Computed values

compound; space group; case; method; result
IrMnSi; Pnma; -; r2SCAN; formation energy E_f of the most favorable swap defect between two different elements 1.72 eV
Bi₁₆Lu₁₅O₄₈Re(1 1̄ 0) surface; P1; -; r2SCAN; surface energy γ 0.74 J/m²
Ba₃O₆Sc₂; I4/mmm; -; r2SCAN; "elongation of the equilibrium crystal shape 1; particle flatness (Wulff model) 1.339; Wulff area fraction of the main facet family 39 %; average surface energy γ_avg of the Wulff particle 0.73 J/m²; ΔEf (5 nm particle) -3.220 eV/atom; particle sphericity from the Wulff construction 0.87"
ordered Ga₀.₈₇₅Al₀.₁₂₅As; F4̄3m; neutral Al vacancy (V_Al); r2SCAN; total magnetic moment change ΔM upon vacancy formation 0.00 μ_B